According to MS1, the (110) surface of Ti2ZnAl [P4/mmm] (5.9 Å film) has a density of states within about 0.2 eV of the Fermi level of 1.123 states/eV per atom.